Calculated properties

## adsorption system of WCl$_{5}$ on hydroxylated HfO$_{2}$(001) (monoclinic phase), 7.6 bridging OH nm^-2, molecular adsorbate, areal density 0.95 nm⁻²
RPBE-D3//r2SCAN+rVV10 results
remark: not checked against measurements; a bond of the surface opens
adsorption energy (negative if bound): -2.18 eV

## second intermediate in the aqueous cleavage of the Si-O bond of Si(OH)2F-OH by H2F3⁻, 3 further explicit waters, etchant at 1 mol/L, associative path; at this point: adduct
ωB97M-V/SMD//B3LYP-D4 results
Si-O Wiberg bond order (bond to the leaving group): 0.42
IAO charge on the central Si atom: 1.97 e
IAO charge q(O) of the leaving atom: -0.73 e

## gaseous Me2NNH2, name: 1,1-dimethylhydrazine
binary-encounter-Bethe (BEB) theory on G0W0 levels//ωB97X-D3(BJ) results
remark: not checked against measurements
σ$_{ion}$ (total, electron impact, 70 eV): 11.2 Å²
σ$_{ion}$ (total, electron impact, 100 eV): 11.0 Å²
σ$_{ion}$ (total, electron impact, 200 eV): 8.82 Å²
σ$_{ion}$ (total, electron impact, 500 eV): 5.20 Å²
σ$_{ion}$ (total, electron impact, 1000 eV): 3.16 Å²

## reaction Mo((CH3)3CN)2(N(CH3)2)2* + H* → Mo((CH3)3CN)2(N(CH3)2)* + HN(CH3)2* on Mo(321) precovered with 7.8 H per nm², A = 1.67 nm²
rev-vdW-DF2 results
remark: the barrier may be too low, as DFT didn't follow the whole path; DFT didn't follow the whole path
breaking Mo-N bond distance at the TS: 2.41 Å
length of the forming N-H bond in the transition state: 1.40 Å
absolute value of the transition-state imaginary frequency, frozen slab: 1190 cm-1
net Bader charge of the adsorbate at the transition state: -1.02 e
zero-point energy contribution to the forward activation barrier: -0.03 eV

## a-Ga-Zn-O (cation ratio Ga:Zn = 1:1), O atom (neighbours Ga at 1.92 Å (which has 4 O), Zn at 2.00 Å (4 O), Zn at 2.01 Å (4 O), Zn at 2.15 Å (4 O); 3.04 Å from the defect) at an O vacancy (charge 0; the missing O was bonded to 2 Ga and 1 Zn; nearest metals Ga at 1.7 Å, Zn at 1.9 Å, Ga at 2.9 Å, Ga at 3.0 Å and Ga at 3.6 Å)
HSE06 ΔSCF on r2SCAN geometries results
remark: not checked against measurements; a learned potential made the glass; includes a lasting rearrangement of the glass
O 1s core-level binding energy shift relative to the O average in the defect-free film: 0.37 eV

## HfZrO4 in Pc, Ga on Hf's site next to N on O's site, polar orthorhombic phase, Hf and Zr in alternate (001) planes, charge +3, at a 3-fold site of O, C1 symmetry, atom: the defect's N, with 2 O and 1 Ga as neighbours
DFT-r2SCAN results
remark: further local modes may be missing
ω$_{E}$ (stiffest axis, all other atoms clamped): 986 cm-1
Einstein wavenumber along the intermediate principal axis (all other atoms fixed): 797 cm-1
ν̃_E (softest axis, all other atoms fixed): 368 cm-1

## a regular Si-Si bond with added H and Cl near the interface of nitrided SiO2 on Si(001), 1.2 Å into the Si from interface 1
DFT-r2SCAN results
remark: one site in one model; this method missed its lab check
silicon-hydrogen bond length, charge state 0: 1.506 Å
harmonic Si–H stretching wavenumber in charge state 0: 2035 cm-1
anharmonic Si-H stretch wavenumber, charge state 0: 1969 cm-1
harmonic Si-D stretch wavenumber at charge state 0: 1465 cm-1
anharmonic stretch wavenumber of the Si-D bond, charge 0: 1429 cm-1

## a-In-Zn-O (cation ratio In:Zn = 1:5), O atom (bonded to 1 In and 2 Zn at 1.93 to 1.98 Å), defect-free, melt-quenched sample 5
r2SCAN with semicore states results
remark: such values missed their lab check; a learned potential made the glass
oxygen-17 quadrupolar coupling C_Q: -3.81 MHz

## cuprite (Cu$_{2}$O), H-Zn pair (H$_\text{i}$–Zn$_\text{Cu}$), most favourable atomic arrangement for each defect charge
DFT-HSE06 results
remark: not checked against measurements
lowest principal value of the force dipole tensor at defect charge q = 0 (positive when it dilates the crystal): 2.8 eV
median of the three elastic dipole tensor eigenvalues for the defect with charge 0 (positive when the crystal tends to expand): 3.2 eV
largest principal value of the elastic dipole tensor in charge state 0 (positive for lattice expansion): 5.3 eV

## Zr-site co-substituted SrZrO$_{3}$ perovskite (1 Y + 1 Nb, 8-f.u. cell), minimum-energy arrangement found, unstressed, SG P$\bar{1}$, axes of the pseudocubic cell labeled a ≤ b ≤ c, single domain, T = 0 K, fixed strain
DFT (LDA) results
remark: the same calculation in r2SCAN+rVV10 missed its lab check
orientationally averaged static dielectric constant: 42.7
static dielectric constant ε$_{0}$ in the a direction: 51.0
b-axis static dielectric constant: 45.9
static permittivity parallel to the c axis: 31.2

## 4H-SiC, B-B pair (BSi–BSi), 4H polytype, charge 0, C1 symmetry, atom: the defect's B with the shorter distance to its nearest C, with 4 C as neighbours
DFT-r2SCAN results
ω$_{E}$ (stiffest axis, all other atoms clamped): 773 cm-1
Einstein wavenumber along the intermediate principal axis (all other atoms fixed): 658 cm-1
ν̃_E (softest axis, all other atoms fixed): 444 cm-1

## capacitor at V = 0 (film: wurtzite Al$_{0.67}$Sc$_{0.33}$N (0001), both electrodes: TiN (111) with Ti termination), 8 cation planes thick, ordered alloy with zigzag chains of the rarer cation, rock-salt TiN strained to fit the film, abrupt single-domain model, polarized from bottom to top, with one added N atom in the bottom electrode, one per 55 Å², neutral cell
r2SCAN+rVV10 results
remark: not checked against measurements; the electrode is strained by up to 5.6%; an electrode reconstructed; the added atom left the layer that it was put in
d$_{NN}$(N–Ti) for the added N, after relaxation: 1.89 Å
distance from the added N to the nearest N (after relaxation): 1.30 Å

## theta-Al$_{2}$O$_{3}$, H-vacancy pair (H$_\text{i}$–v$_\text{Al}$), charge -2, Cs symmetry, atom: the defect's H, with 1 O as neighbours
DFT-r2SCAN results
ω$_{E}$ (stiffest axis, all other atoms clamped): 3576 cm-1
Einstein wavenumber along the intermediate principal axis (all other atoms fixed): 888 cm-1
ν̃_E (softest axis, all other atoms fixed): 588 cm-1

## clean Al(111) single-crystal surface, ordered monolayer of the carboxylic acid C11H5F17O2 (R-COOH → RCOO* + ½ H2, R = 1H,1H,2H,2H-perfluorodecyl), coverage 3.63 molecules nm⁻², 1 per surface cell
r2SCAN+rVV10 on rev-vdW-DF2 geometries results
remark: not checked against measurements; a thicker slab binds a little more weakly
per-molecule reaction energy ΔE$_{r}$ (from the uncoated surface and gaseous reactant, ΔE$_{r}$ < 0 favorable): -2.66 eV

## bare Cu(100), O atom (bonded to H and C) of intact adsorbed acetic acid, coverage 0.99 per nm²
RPBE ΔSCF on r2SCAN+rVV10 geometries results
O 1s binding energy (referenced to the Fermi level, calibrated to one measured line): 533.58 eV

## gas-phase dissociative electron attachment e⁻ + Ti(C5Me5)H3 → TiH3 + C5Me5⁻
B2GP-PLYP-D3(BJ)//ωB97X-D3(BJ) results
remark: not checked against measurements
0 K thermochemical limit for the reaction: 2.95 eV